Computed values

## hcp-Ru STGB (11-23)[1-100] with Mo solute, one solute atom per 0.83 nm²
r2SCAN meta-GGA results
remark: only its sign was checked against measurements; the host has moments that may be an artifact
Rice-Wang change in cleavage work per impurity atom (negative when embrittling), impurity left in place on cleavage: 0.25 eV
change in the Griffith work of interfacial separation due to the solute (solute left at the site where cleavage finds it): 0.05 J m⁻²

## Si(001)-(2×1) with all other surface sites capped by H, reaction AsH2* + H* → AsH* + H2(g) (elimination from an adsorbed fragment; the group's H leaves with the other site's H, and its As atom bonds to that site) at the two atoms of one dimer (Si-AsH2 and Si-H), 2.36 nm² cell
r²SCAN+rVV10 results
ΔE_ZPE of the reaction, with the products at infinite separation: -0.14 eV

## dissociation of adsorbed CH3C(CH)OH into adsorbed CH3C(CH)O and H on Mo(110)
rev-vdW-DF2 results
remark: this method missed its lab check
forward activation barrier from the adsorbed reactant: 0.47 eV

## borophosphosilicate glass with three B and two P to 14 Si (modelled as Si28B6P4O75), one He atom, at one cell's bottleneck, in a ring of 7 Si, 1 B, 3 P and 11 O atoms, centred 2.42 Å from the nearest atom of the undisturbed glass, closest contact He to O 2.48 Å
r²SCAN on r²SCAN+rVV10 geometries results
remark: not checked against measurements; the glass is a bond-switching model
permeation activation energy EP (maximum along the most favorable pathway through the glass, measured from the free gas): 0.16 eV
percolation barrier for diffusion through the glass, measured from the deepest site: 0.17 eV

## reaction Ti(N(CH3)2)2* + H* → Ti(N(CH3)2)* + HN(CH3)2* on Si/Ti-terminated Ti5Si3(0001)
rev-vdW-DF2 results
remark: the program warned about an electronic state; the saddle is only one stage's, and another may be higher; DFT didn't follow the whole path
dTS(Ti-N), breaking bond: 2.23 angstrom
forming N-H bond distance at the TS: 1.33 angstrom
imaginary frequency of the transition state (magnitude, rigid slab): 1173 cm^-1
q_Bader(ads) at the TS: 0.12 e
zero-point energy correction to the forward activation energy: 0.02 eV

## (111) face of bare iridium, ordered monolayer of the thiol C4H10S (R-SH → RS* + ½ H2, R = butyl), 4.49 molecules per nm², 2 per cell
rev-vdW-DF2 results
no. of gauche bonds in tails: 0 per cell
mean molecule–substrate bond count: 2.5 per molecule
average S(molecule)–Ir(surface) bond distance: 2.46 angstrom

## gas-phase dissociative ionization e⁻ + WEtCl5 → WEtCl4 + Cl⁺ + 2 e⁻
PBE0-D3(BJ)//ωB97X-D3(BJ) results
remark: not checked against measurements
thermodynamic threshold (T = 0 K): 14.96 eV

## hydroxylated monoclinic HfO2(-111), with 2.3 terminal OH and 2.3 bridging OH per nm², surface O atom (bonded to 3 Hf, and to Hf of the adsorbate; 1.2 Å below the adsorbate-free surface's top heavy atom) beside the adsorbed product of the step O-Hf(NEtMe)3* + O3 → O-Hf(NEtMe)2(NMeCHMe-OOOH)* (earlier: Hf(NEtMe)4 binds at O-H and loses NEtMe as HNEtMe), coverage 0.76 per nm²
r²SCAN+rVV10 results
remark: the product may have lower forms
shortest O–Hf bond length: 2.19 angstrom
largest bond length d(O–Hf): 2.31 angstrom
O–Hf bond length to the adsorbate: 2.17 angstrom

## [Ce(HSO4)(H2O)7]²⁺ in aqueous solution, square antiprismatic, doublet, ligand bound by 1 sulfuryl O, protonated at sulfuryl O; ligand, in any protonation state: sulfate
B3LYP-D4/C-PCM with no outer waters results
length of the O–H bond to the most positive H atom: 0.972 angstrom
zero-point energy: 515.4 kJ/mol
ligancy of Ce: 8

## P21/c ZrO2 co-doped with 6.25% Al and 6.25% Ga on the cation sublattice, charge-compensated by vacancies on 3.12% of O sites, stress-free, one quasi-random Zr28Al2Ga2O62 cell
r²SCAN+rVV10 results
calculated density: 5.630 g/cm3
effective frequency of the polar lattice vibrations: 348 cm^-1

## amorphous-phase InGaZnO4, In atom (bonded to 5 O; to 6 O without the defect; 2.94 Å from the defect) at interstitial H (charge -1; as a hydroxyl; nearest metals Ga at 2.2 Å, Zn at 2.4 Å, Ga at 2.4 Å, In at 2.9 Å and Ga at 3.0 Å)
r2SCAN meta-GGA results
remark: such values missed their lab check, which had only other elements; a learned potential made the glass; metals trap two of the electrons, and in HSE06 such forms are almost never as stable as charge +1; includes a lasting rearrangement of the glass
C_Q(¹¹⁵In): -186 MHz
quadrupolar asymmetry: 0.45

## gas-phase protolysis Si(CH3)3(N(CH3)2) + HCOOH → Si(CH3)3(OCHO) + HN(CH3)2
PW6B95-D3(BJ)//ωB97X-D3(BJ) results
remark: the same calculation in ωB97M-V missed its lab check on activation energies
singlet TS enthalpy relative to isolated reactants (T = 298 K): 7.4 kJ/mol